near-interfacial V_O defect containing 2 added H atoms, a-Al<sub>2</sub>O<sub>3</sub> on a-InGaZnO<sub>4</sub>, distance from interface 2 into the amorphous Al<sub>2</sub>O<sub>3</sub>: 1.4 Å
functional: r2SCAN meta-GGA
remark: one site in one model; a nearby site is lower; a lower state of another sort isn't counted; a lower structure may be missing; not checked against measurements
−ΔE for the capture of 2 free H atoms, with q = +2 before and after capture: 5.52 eV

an O vacancy with added 2 H near the interface of amorphous SiO2 on amorphous InGaZnO4, 6.4 Å into the amorphous InGaZnO4 from interface 1
functional: HISS
remark: one site in one model; a nearby site is lower; a lower state of another sort isn't counted; a lower structure may be missing; the passivant doesn't stay bonded at the defect; includes a wider rearrangement of the stack; an unsure charge correction; its depth differs with its charge; not checked against measurements
total detachment energy of 2 H to free atoms, Fermi level at the valence band edge of amorphous InGaZnO<sub>4</sub>: 12.49 eV
passivation energy gain relative to 2 free H atoms (positive = bound), for a midgap Fermi level in a-InGaZnO<sub>4</sub>: 8.94 eV